Computed values

Within r2SCAN, SbSiTe3 (space group R-3) is found to have an electron-phonon coupling λ with 0.05 electrons per atom in r2SCAN of 1.29, a logarithmic mean energy of the phonons that couple with 0.05 electrons per atom in r2SCAN of 7.1 meV, a superconducting temperature by anisotropic theory with 0.05 electrons per atom in r2SCAN of 8.8 K and a superconducting temperature with 0.05 electrons per atom in r2SCAN of 8.5 K.

Bi4MgTe7 (space group P-3m1) was studied in r2SCAN, where its electron-phonon coupling λ with 0.05 electrons per atom in r2SCAN equals 1.103, its logarithmic mean energy of the phonons that couple with 0.05 electrons per atom in r2SCAN equals 5.2 meV, its superconducting temperature by anisotropic theory with 0.05 electrons per atom in r2SCAN equals 6.7 K and its superconducting temperature with 0.05 electrons per atom in r2SCAN equals 5.3 K.

Within r2SCAN, LaZnPO (space group P4/nmm) is found to have an electron-phonon coupling λ with 0.05 electrons per atom in r2SCAN of 0.468, a logarithmic mean energy of the phonons that couple with 0.05 electrons per atom in r2SCAN of 7.4 meV, a superconducting temperature by anisotropic theory with 0.05 electrons per atom in r2SCAN of 0.8 K and a superconducting temperature with 0.05 electrons per atom in r2SCAN of 0.7 K.

DySbTe3 (space group R3m) was studied in r2SCAN, where its electron-phonon coupling λ with 0.05 electrons per atom in r2SCAN equals 0.80, its logarithmic mean energy of the phonons that couple with 0.05 electrons per atom in r2SCAN equals 8.7 meV, its superconducting temperature by anisotropic theory with 0.05 electrons per atom in r2SCAN equals 5.3 K and its superconducting temperature with 0.05 electrons per atom in r2SCAN equals 4.6 K.

Within r2SCAN, SnSb2Te4 (space group R-3m) is found to have an electron-phonon coupling λ with 0.05 electrons per atom in r2SCAN of 0.76, a logarithmic mean energy of the phonons that couple with 0.05 electrons per atom in r2SCAN of 7.6 meV, a superconducting temperature by anisotropic theory with 0.05 electrons per atom in r2SCAN of 3.8 K and a superconducting temperature with 0.05 electrons per atom in r2SCAN of 3.6 K.

Bi2SeS2 (space group R-3m) was studied in r2SCAN (remark: the doped crystal may be unstable), where its electron-phonon coupling λ with 0.05 electrons per atom in r2SCAN equals 0.64, its logarithmic mean energy of the phonons that couple with 0.05 electrons per atom in r2SCAN equals 6.3 meV, its superconducting temperature by anisotropic theory with 0.05 electrons per atom in r2SCAN equals 1.7 K and its superconducting temperature with 0.05 electrons per atom in r2SCAN equals 1.7 K.

ordered W0.75Mo0.25S2 (space group P-6m2) was studied in r2SCAN, where its electron-phonon coupling λ with 0.05 electrons per atom in r2SCAN equals 0.81, its logarithmic mean energy of the phonons that couple with 0.05 electrons per atom in r2SCAN equals 15.4 meV, its superconducting temperature by anisotropic theory with 0.05 electrons per atom in r2SCAN equals 8.3 K and its superconducting temperature with 0.05 electrons per atom in r2SCAN equals 8.4 K.

Within r2SCAN, Ca2Ge (space group Pnma) is found to have an electron-phonon coupling λ with 0.05 electrons per atom in r2SCAN of 0.21, a logarithmic mean energy of the phonons that couple with 0.05 electrons per atom in r2SCAN of 12.6 meV, a superconducting temperature by anisotropic theory with 0.05 electrons per atom in r2SCAN of 0.0 K and a superconducting temperature with 0.05 electrons per atom in r2SCAN of 0.0 K.

ZnAu2O4 (space group I41/amd) was studied in r2SCAN, where its electron-phonon coupling λ with 0.05 electrons per atom in r2SCAN equals 0.321, its logarithmic mean energy of the phonons that couple with 0.05 electrons per atom in r2SCAN equals 19.5 meV, its superconducting temperature by anisotropic theory with 0.05 electrons per atom in r2SCAN equals 0.2 K and its superconducting temperature with 0.05 electrons per atom in r2SCAN equals 0.1 K.

HgGa2O4 (space group Fd-3m) was studied in r2SCAN, where its electron-phonon coupling λ with 0.05 electrons per atom in r2SCAN equals 0.183, its logarithmic mean energy of the phonons that couple with 0.05 electrons per atom in r2SCAN equals 28.0 meV, its superconducting temperature by anisotropic theory with 0.05 electrons per atom in r2SCAN equals 0.0 K and its superconducting temperature with 0.05 electrons per atom in r2SCAN equals 0.0 K.